First-principles data

r2SCAN predicts that a (11-20) film of Sc$_{2}$InS (thickness ≈ 9 Å, indices referred to the ordered cell) has a work function of 2.84 eV.
PBEsol predicts that a (10-10) film of WRu5 (about 8 Å thick ({11-20} on the underlying hexagonal axes), with Cu for the outermost Ru) has a work function of 5.04 eV.
mBEEF predicts that the (100) surface of Pd3In (Pmmn) (4.6 Å film) (remark: doubtful) has a work function of 4.81 eV.
PBEsol predicts that the (100) surface of AgIn8 (I4/mmm) (4.9 Å film) has a work function of 4.24 eV.